Computed values

Crystal & Symmetry & Case & Functional & m$_{e}$* [m0] \\
\hline
Sr$_{2}$GaO$_{3}$Br & P4/nmm & pressurized to 9 GPa & DFT-PBEsol & 0.51 \\
ordered Ti$_{0.25}$Zr$_{0.75}$SSe & P3m1 & - & r²SCAN+D3(BJ) & 0.60 \\
C2HgN2 & I-42d & - & HSE06+D3 & 1.35 \\
ScSiGeTaO$_{8}$ & I$\bar{4}$m2 & - & DFT-PBEsol & 1.81 \\